Simulation summary

beta-trisilicon tetranitride (space group P6_3/m), complex formed by a N vacancy defect and a C substitutional on N, N sites with 3 Si ligands, mean bond length 1.73 Å, and 3 Si ligands, mean bond length 1.74 Å, net spin moment 1 μB when the charge is +1 and 0 μB when it is 0, metastable geometry at charge +1 | HSE06 hybrid DFT (remark: one charge is never the lowest (negative U); such energies were too low in their lab check) | vertical emission energy for radiative capture of an electron by the defect in charge state +1 3.77 eV | vertical optical ionization energy, electron to the conduction band, initial charge state 0 5.71 eV | vertical emission energy for radiative hole capture at charge state 0 0.06 eV | vertical excitation energy from the VBM to the defect level, initial charge state +1 1.99 eV
Ir(100) surface reaction Ir(cod)* → Ir(cyclo[CH2CH2CHCHCH2CHCHCH])* + H*, cod: 1,5-cyclooctadiene | optB88-vdW//rev-vdW-DF2 (remark: the same calculation in rev-vdW-DF2 missed its lab check) | activation barrier relative to the adsorbed reactant 1.04 eV
TiO2 (space group I41/amd), anatase structure, in shear on (011) along [100], other stresses relaxed | r2SCAN meta-GGA | volumetric strain at a shear strain of 14.9% -0.5 % | volumetric strain at a shear strain of 15.3% -0.7 % | volumetric strain at a shear strain of 15.8% -5.9 % | volumetric strain at a shear strain of 17.5% -6.3 %
one Pt atom adsorbed on the Cu(110) slab with an applied equibiaxial tensile strain of 3% | r2SCAN+rVV10 (remark: not checked against measurements; the adatom is metastable, as it's lower once it enters or rearranges the surface) | lowest hopping diffusion barrier 0.484 eV | E_a for hopping along the second-fastest diffusion direction 1.893 eV | activation energy for adatom exchange with a surface atom 0.382 eV
OH-terminated α-cristobalite SiO2(101) with 4.9 OH nm⁻² as single silanols, reaction O-H* + SnMe(NMe2)3 → O-Sn(NMe2)3* + CH4 (first ligand exchange), A_cell = 1.63 nm² | transition-state theory on rev-vdW-DF2//r2SCAN+rVV10 (remark: r2SCAN+rVV10 missed its lab check on barriers; a barrierless path may exist) | log10 of the first-order rate constant in s⁻¹ for barrier crossing from the adsorbed state at 100 °C -5.2 | log10 of the first-order rate constant in s⁻¹ for barrier crossing from the adsorbed state at 200 °C -1.4 | log10 of the first-order rate constant in s⁻¹ for barrier crossing from the adsorbed state at 300 °C 1.1 | log10 of the first-order rate constant in s⁻¹ for barrier crossing from the adsorbed state at 400 °C 2.8
Ti2N (dititanium nitride) (space group P4_2/mnm), Re diffusing by the vacancy mechanism, Ti-substitutional, in a pair with V_Ti, rich limits at Δμ_i = 0 or zero vacancy formation energy, whichever is reached first, without other compounds | PBEsol on r2SCAN geometries (remark: the same calculation in r2SCAN missed its lab check; diffusion in real samples may be far faster) | activation energy for diffusion including vacancy formation in the titanium-rich limit 7.41 eV | activation energy for diffusion including vacancy formation in the nitrogen-rich limit 5.20 eV
step in which adsorbed Al(CH3)2Cl and adsorbed RuCl2(CO)3 react to give adsorbed Al(CH3)2Cl2 and adsorbed RuCl(CO)3 on Al/Ru-terminated RuAl(110) | r2SCAN+rVV10//rev-vdW-DF2 (remark: this method puts whole depositions too far uphill; a bond is so stretched that an adsorbate may be little more than its pieces; the slab's lower magnetic state isn't used) | reaction energy E_rxn, non-interacting separate adsorbates -0.46 eV
wurtzite GaN (space group P63mc), Si on Ga's site next to a vacancy of Ga, net spin 1 μB at charge +1 and 2 μB at charge 0 | HISS (remark: the spin is unsure; may be a broken-symmetry spin state; this method missed its lab check) | charge-state transition level (1+/0) referenced to the VBM 1.43 eV | charge-state transition level (1+/0) under the CBM 2.63 eV
zinc-blende indium(III) phosphide (space group F-43m), Pt substitutional on In, spin state with total moment 2 μB for defect charge +1 and 3 μB for defect charge 0 | HSE06 hybrid DFT (remark: the spin is unsure; from an extrapolated curve; such barriers missed their lab check, and real ones can be far lower) | hole capture barrier E_b (classical, CCD, initial charge state q = 0) 0.06 eV
S diffusion along the Σ9 (114)[1-10] STGB in bcc Mo | r2SCAN meta-GGA (remark: this method missed its lab check; may depend on the cell's width) | activation energy for diffusion along [22-1] (including any defect formation energy) 3.12 eV | activation energy in the easiest direction minus the bulk value -1.57 eV | lowest grain-boundary diffusion activation energy relative to bulk, including the segregation energy -4.41 eV
K_Sr–V_O co-doped perovskite SrHfO3 (2 K_Sr and 1 V_O in 8 formula units), lowest-energy config. found, stress = 0, SG Pm, pseudocubic a ≤ b ≤ c, single domain, 0 K, const. strain | r2SCAN+rVV10 with PBEsol's Born charges and ε∞ (remark: not checked against measurements) | ε_r along a between E = −1 and +1 MV/cm 26.3 | polarization change ΔP along a under 1 MV/cm applied in the dielectrically stiffer sense 2.22 μC cm⁻² | dielectric energy density under 1 MV/cm applied in the less polarizable sense along a 1.10 J/cm³ | P_ind at 1 MV/cm along the more polarizable of +a and −a 2.26 μC cm⁻² | energy stored per unit volume at 1 MV/cm along a, in the more easily polarised sense 1.13 J/cm³
bare (0001) surface of α-Al2O3, C atom (bonded to 3 H and F) of intact adsorbed CH3F, adsorbed at an areal density of 0.73/nm² | r2SCAN ΔSCF on r2SCAN+rVV10 geometries (remark: not checked against measurements) | initial-state C 1s CLS vs. C bonded to 3 H and F in gas-phase CH3F 1.23 eV
Hf0.5Zr0.5O2 with the monoclinic P21/c structure and dual cation substitution by Sr (6.25%) and Nb (12.5%), unstressed, disorder represented by a single Hf13Zr13Nb4Sr2O64 quasirandom cell | DFT (PBEsol) (remark: not checked against measurements) | average ion-clamped dielectric constant ε_∞ 5.29
wurtzite aluminium nitride (space group P6_3mc), complex formed by a Ga substitutional on Al and a C substitutional on N, charge +1, spin 1, about C1 symmetry, nucleus: Al with 3 N at 1.85 to 1.86 Å and 1 C at 2.09 Å, 2.09 Å from the atom with the most spin | PBEsol on HSE06 geometries (remark: the isotropic part lacks core polarization) | ²⁷Al isotropic hyperfine coupling constant 2.28 MHz | ²⁷Al anisotropic hyperfine constant b (A∥ = a + 2b) 7.26 MHz
amorphous indium gallium zinc oxide with an atomic ratio of In:Ga:Zn = 1:1:2, O atom (bonded to 2 In and 2 Zn; 3.98 Å from the defect) at interstitial H (charge +1; as a hydroxyl; nearest metals Ga at 2.4 Å, Zn at 2.5 Å, Ga at 2.7 Å, Zn at 2.8 Å and In at 2.9 Å) | HSE06 on r2SCAN geometries (remark: such values missed their lab check; a learned potential made the glass) | ¹⁷O quadrupole coupling C_Q (eQV_zz/h) 2.25 MHz
SiClCH2CHCH2* dissociation to CH2CHCH2* and SiCl* on the mixed Ni/Si termination of NiSi(010) (b < a < c setting) | rev-vdW-DF2 (remark: not checked against measurements) | reaction energy E_rxn, non-interacting separate adsorbates -0.03 eV